Relaxed structures from a DFT study of these cases:
- an O vacancy with added 2 H near the interface of amorphous SiO2 on monolayer MoS2
- an O vacancy near the interface of amorphous SiO2 on monolayer MoS2

They can include metastable forms and reference structures, such as a clean host or a free molecule. Learned potentials proposed many of the starting structures, and made any amorphous part.

A periodic cell (H10Mo16O85S32Si41, charge +2), relaxed in r2SCAN+rVV10:
184
Lattice="12.6898 0 0 0 10.9897 0 0 0 22.2049" pbc="T T T"
S 2.732 2.637 1.725
S 5.9 2.63 1.697
S 9.083 2.622 1.68
S 12.265 2.63 1.704
S 1.158 5.381 1.703
S 4.31 5.373 1.707
S 7.479 5.368 1.683
S 10.67 5.377 1.672
S 2.737 8.131 1.716
S 5.897 8.128 1.688
S 9.076 8.133 1.672
S 12.251 8.128 1.697
S 1.153 10.882 1.708
S 4.315 10.881 1.702
S 7.487 10.872 1.683
S 10.672 10.872 1.691
Mo 7.495 1.713 3.243
Mo 10.665 1.72 3.247
Mo 9.078 4.458 3.229
Mo 12.252 4.472 3.247
Mo 7.494 7.207 3.229
Mo 10.657 7.211 3.231
Mo 5.908 9.961 3.25
Mo 9.07 9.952 3.24
Mo 1.152 1.714 3.278
Mo 4.327 1.717 3.265
Mo 2.734 4.468 3.28
Mo 5.904 4.46 3.256
Mo 1.144 7.21 3.259
Mo 4.324 7.207 3.257
Mo 2.736 9.966 3.268
Mo 12.259 9.956 3.255
S 2.743 2.627 4.846
S 5.92 2.63 4.813
S 9.075 2.636 4.796
S 12.249 2.651 4.811
S 1.135 5.387 4.823
S 4.331 5.383 4.823
S 7.501 5.38 4.794
S 10.649 5.384 4.774
S 2.734 8.125 4.813
S 5.92 8.121 4.798
S 9.069 8.114 4.781
S 12.237 8.118 4.807
S 1.146 10.868 4.828
S 4.331 10.881 4.811
S 7.496 10.874 4.8
S 10.657 10.863 4.78
H 11.043 0.879 6.595
H 4.635 8.527 7.049
H 11.709 6.87 7.143
O 11.119 1.263 7.487
H 2.92 2.266 7.508
O 4.364 9.304 7.549
H 10.015 8.348 7.621
O 10.976 4.017 7.68
O 10.927 6.736 7.692
O 9.489 9.16 7.696
Si 11.724 2.639 8
O 6.974 9.869 7.963
O 4.952 0.665 8.442
Si 5.449 10.08 8.447
O 2.814 2.253 8.489
Si 10.765 5.388 8.576
Si 8.229 9.122 8.689
Si 1.174 2.492 9.049
O 7.836 7.61 9.132
O 9.263 5.378 9.153
O 5.283 3.14 9.285
Si 4.388 1.834 9.353
O 6.561 5.347 9.374
O 0.764 1.026 9.664
O 11.227 2.318 9.728
O 11.931 5.28 9.686
Si 7.931 6.131 9.741
H 10.265 2.294 9.985
O 5.44 9.62 9.99
O 8.562 9.944 10.048
O 3.951 5.166 10.136
O 1.222 3.614 10.196
Si 5.422 4.519 10.161
O 1.606 6.198 10.363
O 11.08 10.744 10.39
Si 12.056 1.007 10.501
Si 0.517 5.047 10.638
O 3.762 7.684 10.56
O 3.956 1.559 10.852
Si 3.111 6.279 10.956
Si 9.555 10.725 11.003
O 9.136 1.342 11.056
Si 4.435 9.022 11.094
O 3.252 10.109 11.341
O 8.009 6.06 11.355
O 5.763 4.333 11.726
O 10.472 6.003 11.935
O 12.358 1.522 11.98
Si 3.553 0.532 12.073
O 9.083 3.701 12.138
O 0.118 5.077 12.208
O 6.904 2.153 12.275
Si 8.524 2.195 12.339
Si 9.057 5.331 12.342
O 5.319 8.789 12.43
O 0.591 10.139 12.484
O 9.549 10.131 12.499
O 3.091 6.05 12.56
O 2.231 1.182 12.717
O 12.403 7.673 12.673
Si 0.707 0.705 12.94
Si 11.789 6.192 12.859
Si 5.98 3.312 12.96
O 4.736 0.229 13.129
Si 0.575 8.809 13.422
O 4.57 2.819 13.573
O 2.101 8.275 13.596
Si 5.639 9.924 13.557
O 7.18 10.374 13.588
O 8.965 1.37 13.667
Si 8.739 10.738 13.794
O 8.794 5.658 13.884
Si 2.701 6.803 13.954
O 6.825 3.924 14.2
O 0.233 0.913 14.443
O 11.331 6.038 14.399
O 1.521 6.038 14.781
O 4.051 6.935 14.84
O 12.637 9.291 14.846
O 2.682 3.829 15.044
Si 9.833 6.104 15.049
O 5.243 9.317 14.984
Si 3.975 2.899 15.097
O 9.324 10.141 15.15
O 9.278 7.548 15.499
O 3.557 1.44 15.638
Si 0.197 10.727 15.577
Si 6.684 3.749 15.823
Si 4.67 8.054 15.835
Si 1.719 4.83 15.863
O 5.094 3.555 16.075
O 7.479 2.411 16.297
O 9.855 5.059 16.274
Si 9.188 8.967 16.268
O 1.651 10.701 16.258
O 0.413 3.989 16.367
O 11.767 0.176 16.596
O 7.296 4.989 16.671
Si 2.629 0.864 16.836
O 5.861 7.498 16.796
O 3.507 8.638 16.792
O 7.781 9.219 17.056
O 2.436 5.417 17.193
O 10.441 8.972 17.268
O 9.546 1.221 17.405
O 1.768 2.044 17.514
Si 8.745 4.966 17.457
Si 8.262 2.139 17.71
Si 0.536 3.086 17.743
Si 11.06 0.909 17.844
O 3.567 0.127 17.916
Si 6.584 8.477 17.898
O 11.887 2.275 18.146
Si 3.75 9.52 18.138
O 8.806 3.572 18.264
O 9.047 6.19 18.44
O 5.353 9.386 18.492
H 6.705 0.779 18.63
O 7.281 1.522 18.83
Si 2.062 5.315 18.788
Si 11.012 9.197 18.772
O 0.972 4.102 18.925
O 12.556 8.714 18.853
O 11.019 10.811 19.056
O 7.3 7.859 19.204
O 2.622 9.026 19.183
O 1.416 6.684 19.297
H 3.921 4.284 19.495
Si 8.767 7.27 19.619
Si 1.238 8.255 19.602
O 3.389 5.062 19.675
O 9.969 8.367 19.709
O 8.709 6.601 21.085
O 0.987 8.554 21.172
H 8.015 5.963 21.268
H 1.757 8.498 21.748

A periodic cell (H10Mo16O85S32Si41, charge +2), relaxed in r2SCAN+rVV10:
184
Lattice="12.6898 0 0 0 10.9897 0 0 0 22.2049" pbc="T T T"
S 0.938 0.136 1.561
S 4.114 0.143 1.556
S 7.288 0.138 1.565
S 10.457 0.136 1.576
S 2.526 2.896 1.559
S 5.704 2.889 1.561
S 8.874 2.885 1.562
S 12.045 2.893 1.561
S 0.941 5.644 1.566
S 4.111 5.63 1.565
S 7.279 5.626 1.571
S 10.46 5.638 1.567
S 2.532 8.38 1.588
S 5.7 8.381 1.562
S 8.873 8.39 1.566
S 12.032 8.382 1.58
Mo 0.947 1.971 3.114
Mo 4.115 1.976 3.112
Mo 7.287 1.97 3.121
Mo 10.459 1.979 3.121
Mo 2.526 4.723 3.126
Mo 5.695 4.715 3.125
Mo 8.873 4.714 3.12
Mo 12.046 4.727 3.12
Mo 0.934 7.468 3.132
Mo 4.117 7.458 3.123
Mo 7.29 7.463 3.116
Mo 10.451 7.467 3.129
Mo 2.531 10.222 3.121
Mo 5.697 10.219 3.118
Mo 8.862 10.21 3.132
Mo 12.05 10.212 3.131
S 0.954 0.143 4.677
S 7.275 0.143 4.683
S 10.454 0.144 4.67
S 4.113 0.157 4.666
S 2.529 2.886 4.675
S 5.698 2.884 4.678
S 8.871 2.887 4.679
S 12.06 2.898 4.662
S 0.937 5.638 4.687
S 4.113 5.632 4.683
S 7.285 5.632 4.676
S 10.452 5.63 4.675
S 2.53 8.386 4.678
S 5.705 8.377 4.664
S 8.859 8.374 4.68
S 12.038 8.38 4.692
H 11.22 0.832 6.542
H 4.665 8.896 6.732
H 11.861 6.529 7.113
O 11.79 1.084 7.299
O 4.439 9.582 7.371
H 10.179 8.352 7.636
O 11.209 3.784 7.731
O 11.19 6.505 7.805
O 9.639 9.143 7.771
Si 12.045 2.456 8.036
O 7.064 9.709 7.988
Si 5.542 10.036 8.447
Si 10.93 5.147 8.641
O 5.255 0.625 8.748
Si 8.335 8.997 8.704
O 2.939 1.948 8.851
O 8.08 7.452 9.103
Si 1.441 2.334 9.203
O 9.405 5.156 9.152
O 5.246 3.209 9.284
O 6.719 5.246 9.384
Si 4.486 1.821 9.476
O 11.361 2.011 9.692
Si 8.107 5.978 9.731
O 0.843 0.694 9.824
O 5.367 9.234 9.841
H 10.396 2.1 9.915
O 11.976 4.936 9.854
H 1.516 0.019 10.081
O 8.569 9.812 10.097
Si 5.508 4.537 10.177
O 4.169 5.426 10.168
O 1.647 5.894 10.412
O 1.244 3.31 10.466
O 11.109 10.495 10.511
Si 12.035 0.777 10.642
O 3.319 7.818 10.737
Si 0.568 4.784 10.814
Si 3.099 6.26 11.026
Si 4.329 9.013 11.038
O 9.238 1.202 11.104
O 4.358 1.659 11.085
Si 9.552 10.558 11.08
O 3.347 10.321 11.181
O 8.175 5.93 11.348
O 5.797 4.287 11.754
O 10.607 5.947 12.005
Si 3.7 0.622 12.134
O 12.372 1.375 12.069
O 9.25 3.585 12.164
O 7 2.12 12.271
Si 8.616 2.107 12.363
O 0.198 4.946 12.382
Si 9.204 5.222 12.364
O 5.223 8.772 12.37
O 0.778 10.08 12.529
O 2.288 1.243 12.629
O 3.133 5.968 12.623
O 9.539 9.983 12.575
O 12.574 7.592 12.725
Si 0.838 0.656 12.996
Si 6.036 3.247 12.962
Si 11.903 6.135 12.959
O 4.652 0.094 13.315
Si 0.72 8.744 13.482
O 7.151 10.323 13.514
O 4.646 2.712 13.617
Si 5.628 9.803 13.566
O 8.998 1.262 13.697
O 2.239 8.217 13.701
Si 8.702 10.643 13.828
O 8.899 5.532 13.902
Si 2.782 6.71 14.03
O 6.873 3.852 14.215
O 0.439 0.86 14.511
O 11.396 6.06 14.487
O 1.574 5.98 14.85
O 4.125 6.784 14.932
O 0.048 9.254 14.87
O 5.411 9.091 14.977
Si 4.037 2.818 15.14
O 2.783 3.804 15.088
Si 9.877 6.04 15.091
O 9.224 10.057 15.206
O 9.236 7.457 15.52
Si 0.262 10.675 15.638
O 3.536 1.378 15.671
Si 6.754 3.657 15.836
Si 1.787 4.762 15.923
Si 4.758 7.921 15.897
O 5.174 3.429 16.12
O 7.574 2.334 16.308
O 9.918 4.995 16.314
Si 9.163 8.867 16.31
O 0.489 3.892 16.392
O 11.723 0.142 16.517
O 1.643 10.651 16.452
O 7.354 4.908 16.675
O 3.598 8.616 16.781
Si 2.675 0.819 16.93
O 5.893 7.369 16.923
O 10.465 8.889 17.242
O 7.795 9.107 17.157
O 2.469 5.349 17.27
O 9.566 1.12 17.514
Si 8.79 4.898 17.481
O 1.863 2.019 17.63
Si 11.104 0.817 17.85
Si 8.299 2.076 17.756
Si 0.583 3.02 17.793
O 3.666 0.076 17.955
Si 6.611 8.367 18.013
O 11.945 2.173 18.148
Si 3.804 9.459 18.161
O 8.856 3.509 18.296
O 9.065 6.14 18.445
O 5.383 9.287 18.58
H 6.717 0.741 18.675
O 12.606 8.543 18.728
Si 11.078 9.08 18.734
O 7.265 1.509 18.854
Si 2.095 5.226 18.867
O 0.948 4.062 18.972
O 11.149 10.689 19.03
O 2.64 8.964 19.158
O 7.34 7.774 19.324
O 1.517 6.609 19.416
H 3.881 4.07 19.582
Si 1.261 8.19 19.58
O 3.409 4.889 19.742
Si 8.83 7.19 19.661
O 10.039 8.282 19.699
O 8.84 6.498 21.113
O 0.896 8.612 21.092
H 8.084 5.967 21.38
H 1.611 8.607 21.74

A periodic cell (H10Mo16O85S32Si41, charge +2), relaxed in r2SCAN+rVV10:
184
Lattice="12.6898 0 0 0 10.9897 0 0 0 22.2049" pbc="T T T"
S 0.891 0.261 1.483
S 4.071 0.271 1.478
S 7.244 0.265 1.493
S 10.411 0.26 1.501
S 2.481 3.026 1.484
S 5.661 3.018 1.489
S 8.827 3.017 1.492
S 11.998 3.022 1.485
S 0.894 5.77 1.499
S 4.066 5.756 1.496
S 7.234 5.752 1.512
S 10.419 5.763 1.509
S 2.488 8.502 1.518
S 5.657 8.505 1.494
S 8.83 8.511 1.5
S 11.983 8.504 1.514
Mo 0.9 2.097 3.036
Mo 4.07 2.104 3.036
Mo 10.414 2.104 3.044
Mo 2.487 10.349 3.042
Mo 5.652 10.346 3.044
Mo 7.242 2.097 3.051
Mo 2.481 4.849 3.056
Mo 5.649 4.841 3.058
Mo 8.83 4.841 3.059
Mo 12.002 4.851 3.055
Mo 0.888 7.594 3.064
Mo 4.073 7.584 3.054
Mo 7.246 7.591 3.052
Mo 10.407 7.593 3.068
Mo 8.818 10.336 3.061
Mo 12.005 10.338 3.057
S 0.913 0.269 4.596
S 4.066 0.286 4.587
S 7.229 0.268 4.611
S 10.41 0.271 4.597
S 2.482 3.009 4.6
S 5.651 3.007 4.606
S 8.828 3.009 4.61
S 12.011 3.016 4.585
S 0.893 5.763 4.62
S 4.067 5.758 4.615
S 7.24 5.758 4.612
S 10.411 5.755 4.619
S 2.486 8.517 4.606
S 5.657 8.508 4.595
S 8.815 8.505 4.615
S 11.996 8.511 4.625
H 11.29 0.895 6.475
H 4.685 9.17 6.59
O 11.926 1.113 7.185
H 12.028 6.478 7.157
O 4.479 9.803 7.291
O 11.344 3.777 7.703
H 10.214 8.314 7.67
O 9.625 9.071 7.78
O 11.399 6.472 7.888
O 7.065 9.643 8.03
Si 12 2.379 8.13
Si 5.557 10.046 8.452
Si 11.08 5.088 8.658
Si 8.331 8.897 8.721
O 5.382 0.624 8.904
O 2.978 1.8 8.933
O 8.061 7.335 9.058
Si 1.443 2.107 9.168
O 9.575 5.153 9.199
O 5.127 3.258 9.351
O 6.904 5.024 9.421
Si 4.525 1.799 9.558
O 11.429 1.981 9.628
Si 8.221 5.894 9.738
O 5.218 9.129 9.746
O 0.833 0.567 9.859
O 12.153 4.795 9.865
Si 5.606 4.533 10.233
O 4.446 5.655 10.239
O 8.547 9.637 10.152
H 1.477 10.874 10.164
O 1.867 5.634 10.402
O 11.051 10.443 10.518
Si 11.911 0.78 10.569
O 1.337 3.091 10.662
O 3.179 7.83 10.84
Si 0.666 4.72 10.889
Si 4.258 9.003 11.012
O 9.105 1.066 11.144
Si 3.216 6.246 11.077
Si 9.501 10.469 11.103
O 4.368 1.678 11.172
O 3.323 10.346 11.152
O 8.276 5.91 11.358
H 1.736 2.631 11.461
O 5.811 4.248 11.816
O 12.306 1.287 12.04
O 10.703 5.773 12.033
Si 3.665 0.609 12.15
O 9.216 3.499 12.185
O 6.964 2.062 12.349
O 5.201 8.797 12.315
Si 8.586 2.015 12.374
O 0.321 4.903 12.446
Si 9.25 5.124 12.375
O 2.197 1.284 12.508
O 0.83 10.006 12.535
O 9.503 9.888 12.608
O 3.184 5.916 12.666
O 12.609 7.519 12.753
Si 0.772 0.585 12.952
Si 6.036 3.208 13.03
Si 11.952 6.06 13.014
O 4.537 0.039 13.369
Si 0.748 8.685 13.507
O 7.097 10.327 13.517
Si 5.588 9.779 13.56
O 8.99 1.201 13.728
O 4.633 2.684 13.68
O 2.264 8.159 13.745
Si 8.669 10.588 13.836
O 8.94 5.469 13.905
Si 2.802 6.652 14.073
O 6.86 3.825 14.283
O 0.468 0.81 14.484
O 11.422 6.008 14.532
O 1.575 5.931 14.876
O 5.406 9.011 14.945
O 0.059 9.217 14.877
O 4.131 6.709 14.988
Si 9.888 5.979 15.114
Si 4.038 2.784 15.209
O 2.788 3.775 15.153
O 9.168 9.992 15.219
O 9.234 7.39 15.541
Si 0.256 10.648 15.635
O 3.525 1.342 15.72
Si 6.753 3.616 15.9
Si 4.767 7.877 15.915
Si 1.78 4.732 15.975
O 5.173 3.384 16.193
O 9.922 4.931 16.333
Si 9.154 8.807 16.32
O 7.57 2.29 16.366
O 0.482 3.852 16.426
O 11.696 0.137 16.473
O 1.613 10.634 16.485
O 7.358 4.866 16.734
O 3.613 8.601 16.779
O 5.895 7.33 16.945
Si 2.66 0.783 16.976
O 10.477 8.849 17.223
O 7.803 9.046 17.195
O 2.434 5.338 17.325
Si 8.807 4.85 17.515
O 9.553 1.055 17.562
O 1.861 1.992 17.678
Si 11.104 0.766 17.845
Si 8.304 2.033 17.81
Si 0.57 2.981 17.828
O 3.647 0.03 17.997
Si 6.614 8.316 18.045
O 11.935 2.125 18.157
Si 3.807 9.413 18.181
O 8.882 3.464 18.334
O 9.092 6.104 18.458
O 5.385 9.241 18.605
O 12.615 8.449 18.686
Si 11.099 9.02 18.713
H 6.743 0.701 18.768
O 7.273 1.487 18.921
Si 2.074 5.18 18.926
O 0.917 4.024 19.011
O 11.204 10.626 19.006
O 2.645 8.886 19.159
O 7.341 7.715 19.351
O 1.514 6.555 19.511
H 3.841 3.979 19.626
Si 1.252 8.142 19.587
Si 8.844 7.151 19.673
O 10.049 8.25 19.687
O 3.392 4.813 19.779
O 8.869 6.462 21.122
O 0.843 8.648 21.059
H 8.086 5.997 21.433
H 1.538 8.684 21.73

A periodic cell (H10Mo16O85S32Si41, charge +4), relaxed in r2SCAN+rVV10:
184
Lattice="12.6898 0 0 0 10.9897 0 0 0 22.2049" pbc="T T T"
S 4.622 2.418 1.92
S 3.029 5.146 1.925
S 6.223 5.151 1.912
S 1.462 7.933 1.9
S 4.625 7.909 1.892
S 7.807 7.919 1.897
S 10.974 7.945 1.897
S 3.038 10.678 1.91
S 6.217 10.669 1.899
S 9.388 10.703 1.944
S 1.44 2.422 1.974
S 7.827 2.415 1.956
S 9.408 5.147 1.953
S 12.543 5.149 2.005
S 12.565 10.708 1.954
S 10.976 2.425 2.05
Mo 3.05 1.503 3.497
Mo 6.206 1.502 3.475
Mo 1.495 4.241 3.537
Mo 4.634 4.251 3.479
Mo 7.797 4.261 3.5
Mo 3.04 6.995 3.46
Mo 6.218 6.995 3.451
Mo 9.388 7.009 3.466
Mo 12.568 7.064 3.464
Mo 4.628 9.748 3.454
Mo 7.795 9.745 3.467
Mo 1.469 9.752 3.48
Mo 10.973 9.764 3.483
Mo 9.372 1.496 3.563
Mo 12.586 1.503 3.576
Mo 10.932 4.261 3.586
S 4.638 2.42 5.043
S 6.205 5.185 5.034
S 12.575 5.254 4.992
S 1.481 7.931 5.031
S 4.633 7.908 4.995
S 7.789 7.911 5.011
S 10.973 7.934 5.007
S 3.061 10.652 5.029
S 6.203 10.656 5.008
S 1.512 2.411 5.098
S 7.744 2.429 5.056
S 3.085 5.187 5.052
S 9.332 5.221 5.075
S 9.362 10.622 5.055
S 12.578 10.623 5.07
S 10.977 2.385 5.179
H 12.468 5.551 6.325
H 10.045 9.368 7.042
H 8.515 2.121 7.234
H 4.445 8.775 7.339
Si 10.723 2.54 7.499
O 11.014 4.094 7.599
O 4.615 9.695 7.567
O 9.289 1.91 7.78
H 11.081 7.374 7.807
O 9.9 8.749 7.77
O 7.344 9.53 7.781
O 11.646 6.58 7.904
Si 5.938 10.061 8.408
O 11.747 1.796 8.521
O 5.882 0.694 8.593
Si 11.111 5.299 8.72
Si 8.593 9.042 8.705
O 3.581 1.98 9.18
O 5.931 3.239 9.305
O 9.632 5.422 9.322
O 1.223 0.895 9.547
Si 5.199 1.834 9.484
O 6.945 5.585 9.499
O 8.403 7.719 9.586
Si 12.315 0.935 9.743
O 8.854 10.272 9.714
O 12.239 4.811 9.767
O 5.943 9.336 9.853
O 4.324 5.204 9.98
Si 8.36 6.173 10.002
Si 2.281 2.022 10.073
O 11.413 10.675 10.115
Si 5.822 4.629 10.15
O 1.906 6.028 10.252
O 1.625 3.419 10.41
O 3.935 7.729 10.457
Si 0.878 4.865 10.677
Si 3.416 6.25 10.815
Si 9.891 10.825 10.78
O 9.685 1.447 10.949
Si 4.82 8.963 10.935
O 3.806 10.248 11.006
O 5.17 1.504 11.085
O 12.591 1.534 11.475
O 8.44 5.883 11.592
O 2.591 1.367 11.73
O 5.989 4.473 11.742
Si 4.186 0.54 11.889
H 11.925 2.04 11.982
O 10.946 6.152 11.98
O 1.168 10.158 12.088
Si 9.085 2.282 12.24
O 7.494 2.483 12.176
O 9.897 3.678 12.161
O 9.777 10.117 12.22
O 0.523 5.047 12.251
O 5.585 8.813 12.35
Si 1.139 0.72 12.407
O 3.465 6.053 12.422
Si 9.664 5.279 12.455
O 0.288 7.715 12.503
Si 6.472 3.506 12.935
Si 12.305 6.287 12.857
Si 1.141 8.89 13.174
O 4.762 0.101 13.303
O 7.403 10.558 13.314
O 2.651 8.363 13.417
O 9.411 1.333 13.517
Si 5.934 9.917 13.506
Si 9.006 10.735 13.549
O 5.181 2.832 13.652
Si 3.186 6.856 13.812
O 0.874 1.105 13.905
O 9.524 5.423 14.032
O 7.287 4.246 14.115
O 11.93 6.262 14.424
O 0.481 9.553 14.493
O 2.003 6.148 14.674
O 4.54 6.949 14.692
O 5.817 9.249 14.937
O 9.551 10.061 14.872
O 3.297 4.014 15.043
Si 10.46 6.144 15.134
Si 0.756 0.006 15.192
Si 4.6 3.095 15.168
O 9.687 7.524 15.436
Si 7.281 4.005 15.739
O 4.213 1.666 15.785
Si 2.231 4.976 15.793
Si 5.134 8.016 15.76
O 2.198 10.983 15.867
O 12.273 0.501 16.118
O 8.042 2.608 16.078
O 5.702 3.845 16.089
Si 9.564 8.993 16.091
O 0.947 4.061 16.202
O 10.6 5.23 16.449
O 7.998 5.162 16.617
O 3.938 8.657 16.637
Si 3.124 0.991 16.762
O 6.281 7.447 16.757
O 8.199 9.223 16.945
O 10.916 9.154 16.948
O 10.012 1.234 17.122
O 2.812 5.626 17.158
Si 11.56 1.026 17.492
O 2.191 2.096 17.458
Si 8.768 2.194 17.488
Si 9.378 5.026 17.512
Si 0.984 3.182 17.597
O 3.903 0.097 17.836
Si 7.019 8.475 17.81
O 12.291 2.413 17.889
Si 4.163 9.501 18.017
O 9.36 3.553 18.165
H 7.19 0.79 18.302
Si 11.528 9.292 18.447
O 5.769 9.386 18.368
O 7.741 1.539 18.539
O 0.347 8.7 18.524
O 9.577 6.142 18.638
O 11.678 10.906 18.672
O 1.369 4.182 18.802
Si 2.449 5.405 18.75
O 7.783 7.895 19.102
O 3.048 8.969 19.052
H 4.432 4.484 19.243
O 1.76 6.695 19.406
O 10.453 8.553 19.419
Si 1.621 8.292 19.47
O 3.796 5.112 19.591
Si 9.28 7.432 19.568
O 1.302 8.723 21.006
O 9.258 7.053 21.144
H 1.464 9.645 21.22
H 8.604 6.394 21.389

A periodic cell (H10Mo16O85S32Si41, charge +2), relaxed in r2SCAN+rVV10:
184
Lattice="12.6898 0 0 0 10.9897 0 0 0 22.2049" pbc="T T T"
S 3.008 2.61 1.694
S 6.181 2.607 1.702
S 9.351 2.597 1.694
S 12.526 2.6 1.69
S 7.758 5.347 1.705
S 10.935 5.349 1.678
S 1.425 5.356 1.686
S 4.596 5.356 1.701
S 3.012 8.106 1.694
S 6.178 8.106 1.696
S 9.347 8.105 1.688
S 12.521 8.101 1.698
S 1.425 10.849 1.701
S 7.764 10.847 1.7
S 10.938 10.843 1.696
S 4.597 10.851 1.696
Mo 1.421 1.694 3.246
Mo 4.593 1.696 3.245
Mo 10.94 1.685 3.245
Mo 3.005 4.441 3.244
Mo 9.354 4.433 3.24
Mo 12.523 4.438 3.231
Mo 1.419 7.189 3.235
Mo 4.593 7.189 3.249
Mo 7.765 7.186 3.24
Mo 10.932 7.181 3.231
Mo 3.012 9.935 3.249
Mo 9.35 9.929 3.249
Mo 12.524 9.931 3.245
Mo 7.766 1.686 3.251
Mo 6.176 4.435 3.256
Mo 6.179 9.936 3.253
S 3.007 2.611 4.797
S 6.18 2.603 4.803
S 9.355 2.604 4.785
S 12.525 2.612 4.785
S 1.417 5.356 4.787
S 4.59 5.356 4.801
S 7.771 5.351 4.796
S 10.941 5.353 4.773
S 3.003 8.102 4.791
S 6.181 8.103 4.797
S 9.354 8.09 4.773
S 12.521 8.095 4.79
S 7.771 10.845 4.802
S 10.94 10.844 4.795
S 1.424 10.851 4.797
S 4.595 10.861 4.79
H 11.025 1.684 7.11
O 4.27 9.456 7.436
H 9.891 8.239 7.637
O 9.335 9.037 7.571
O 10.578 4.089 7.654
H 3.938 8.599 7.719
H 0.93 3.026 7.75
O 10.866 6.745 7.766
H 11.743 7.109 7.929
O 6.886 9.832 7.861
O 8.781 2.11 8.123
Si 10.344 2.534 8.108
Si 5.394 10.104 8.435
O 5.104 0.696 8.566
Si 10.583 5.377 8.649
Si 8.123 9.113 8.642
O 2.961 2.164 8.896
H 8.343 2.027 8.98
Si 1.391 2.482 9.044
O 7.712 7.642 9.166
O 9.1 5.443 9.269
O 0.581 1.093 9.382
Si 4.427 1.835 9.495
O 5.384 3.13 9.451
O 6.392 5.457 9.509
O 11.042 2.406 9.575
O 11.798 5.269 9.691
Si 7.783 6.2 9.857
O 5.357 9.384 9.868
O 8.498 9.972 9.946
O 1.057 3.542 10.236
O 3.826 5.078 10.23
O 10.946 10.873 10.237
Si 11.895 1.197 10.255
Si 5.337 4.513 10.29
O 1.469 6.126 10.374
Si 0.377 4.955 10.64
O 3.601 7.619 10.585
Si 9.466 10.791 10.914
O 8.839 1.312 11.04
Si 2.959 6.206 10.995
O 4.32 1.459 11.057
Si 4.361 8.941 11.054
O 3.256 10.097 11.287
O 7.887 6.138 11.469
O 12.305 1.523 11.786
O 5.661 4.399 11.874
O 10.355 6.01 11.984
Si 3.567 0.483 12.099
O 8.926 3.707 12.136
O 12.68 5.039 12.221
Si 8.392 2.19 12.343
O 6.774 2.178 12.43
Si 8.944 5.323 12.383
O 5.273 8.741 12.374
O 0.525 10.107 12.393
O 9.519 10.139 12.4
O 2.177 1.166 12.54
O 2.931 6.022 12.607
Si 0.637 0.704 12.738
O 12.328 7.645 12.702
Si 11.696 6.168 12.876
Si 5.862 3.346 13.079
O 4.568 0.087 13.312
Si 0.491 8.828 13.385
Si 5.609 9.846 13.528
O 7.127 10.365 13.454
O 8.915 1.351 13.642
O 2.015 8.29 13.622
O 4.461 2.839 13.714
Si 8.688 10.717 13.69
O 8.719 5.577 13.95
Si 2.584 6.809 13.984
O 0.213 0.946 14.271
O 6.689 3.972 14.331
O 11.256 6.006 14.431
O 12.541 9.363 14.791
O 1.403 6.085 14.853
O 3.95 6.899 14.865
O 5.392 9.146 14.953
Si 9.765 6.052 15.083
O 9.22 10.082 15.061
Si 3.884 2.935 15.233
O 2.652 3.944 15.251
O 9.188 7.491 15.529
Si 0.066 10.834 15.454
O 3.391 1.485 15.728
Si 4.638 8.01 15.814
Si 6.597 3.744 15.934
Si 1.601 4.922 15.97
O 5.022 3.51 16.248
Si 9.104 8.948 16.206
O 9.794 5.042 16.345
O 1.425 10.807 16.325
O 11.562 0.338 16.387
O 7.423 2.412 16.383
O 0.315 4.028 16.434
O 3.476 8.74 16.678
O 7.223 4.975 16.797
Si 2.459 0.908 16.911
O 5.746 7.444 16.876
O 7.71 9.19 17.028
O 10.386 8.998 17.185
O 2.193 5.587 17.338
Si 8.692 4.946 17.527
O 9.408 1.138 17.562
O 1.667 2.104 17.654
Si 10.982 0.908 17.774
Si 8.172 2.134 17.804
Si 0.405 3.123 17.801
Si 6.509 8.484 17.886
O 3.395 0.128 17.974
O 11.757 2.287 18.142
Si 3.677 9.528 18.078
O 8.771 3.553 18.347
O 8.991 6.164 18.53
O 5.279 9.42 18.46
H 6.539 0.867 18.69
Si 11.01 9.163 18.663
O 12.522 8.569 18.751
O 7.148 1.573 18.925
Si 1.899 5.321 18.924
O 11.148 10.768 18.947
O 0.767 4.144 19.014
O 2.569 8.914 19.093
H 3.867 4.325 19.237
O 7.25 7.911 19.211
Si 8.721 7.332 19.61
Si 1.181 8.237 19.609
O 3.267 4.918 19.697
O 1.34 6.637 19.669
O 9.943 8.41 19.651
O 8.652 6.739 21.127
O 0.962 8.755 21.149
H 8.032 6.012 21.234
H 1.034 9.708 21.254
